Compound, Symmetry, System, Functional, Remark, Result
monoclinic CoPd2, "C2/m, No. 12", -, DFT (PBEsol), -, density of states within about 0.2 eV of the Fermi level 0.953 states/eV per atom; spin polarisation near the Fermi level -71.04 %; shear modulus (Hill average) 70.95 GPa; Young's modulus (Hill average) 190.9 GPa; largest spin moment on one atom 2.030 μB; Poisson's ratio (Hill average) 0.345
tetragonal BaMgAu2Ga, "I-4m2, No. 119", "(100) facet, 6.6 Å film", DFT (PBEsol), doubtful, density of states within about 0.2 eV of the Fermi level 0.461 states/eV per atom
orthorhombic IrGaGe2, "Cmcm, No. 63", "(010) facet, 12.8 Å film", r2SCAN meta-GGA, -, density of states within about 0.2 eV of the Fermi level 0.344 states/eV per atom
hexagonal WRu5, "P-62m, No. 189", "(10-10) facet, 12.2 Å film", TM, -, density of states within about 0.2 eV of the Fermi level 1.116 states/eV per atom
rhombohedral Co3Cu2, "R-3m, No. 166", "(10-11) facet, 4.3 Å film", r2SCAN+rVV10, -, density of states within about 0.2 eV of the Fermi level 0.669 states/eV per atom; spin polarisation near the Fermi level -58.33 %; largest spin moment on one atom 2.043 μB
B19 MoRh, -, -, HSE06 hybrid DFT, -, density of states within about 0.2 eV of the Fermi level 0.642 states/eV per atom; mean Fermi velocity 6.344 10⁵ m/s
monoclinic Pd5Se, "C2/m, No. 12", "(010) facet, 8.7 Å film", vdW-DF2, -, density of states within about 0.2 eV of the Fermi level 0.929 states/eV per atom
tetragonal NbRhPtCu, "I-4m2, No. 119", -, r2SCAN+D3(BJ)+SOC, -, density of states within about 0.2 eV of the Fermi level 0.408 states/eV per atom; mean Fermi velocity 5.713 10⁵ m/s
tetragonal VMo4Ir5, "P4/mmm, No. 123", "(110) facet, 7.7 Å film", r2SCAN meta-GGA, -, density of states within about 0.2 eV of the Fermi level 0.985 states/eV per atom
tetragonal AuSn4, "I4_1/a, No. 88", "(110) facet, 4.4 Å film", optB86b-vdW, doubtful, density of states within about 0.2 eV of the Fermi level 0.311 states/eV per atom
orthorhombic Ni2BiS, "Pmma, No. 51", "sheet, 1 layer", r2SCAN+rVV10, -, density of states within about 0.2 eV of the Fermi level 0.500 states/eV per atom
Sr4Mg3Zn2, C2/m, "(110) surface, 12.8 Å film", DFT (PBEsol), -, density of states within about 0.2 eV of the Fermi level 0.938 states/eV per atom
Zr3PtCu2Al3, P-62m, "(10-10) surface, 17.0 Å film", DFT (PBEsol), -, density of states within about 0.2 eV of the Fermi level 0.709 states/eV per atom
Pt5Cu2Ga, Pbam, "(100) surface, 13.4 Å film", r2SCAN meta-GGA, -, density of states within about 0.2 eV of the Fermi level 0.613 states/eV per atom
Sc6Ge2PTe3, C2/m, "(010) surface, 17.7 Å film", BEEF-vdW, -, density of states within about 0.2 eV of the Fermi level 0.404 states/eV per atom
BaIr, P63/mmc, "(10-10) surface, 11.3 Å film", r2SCAN meta-GGA, -, density of states within about 0.2 eV of the Fermi level 1.071 states/eV per atom